r²SCAN predicts that Ag3SbO4 (space group No. 76) (element: Ag) has a lowest r2SCAN phonon frequency among zone-center optical and cell-doubling modes of 11 cm⁻¹.
r²SCAN gives Zn3InGaO6 (space group No. 160) a lowest r2SCAN phonon frequency among zone-center optical and cell-doubling modes of 30 cm⁻¹.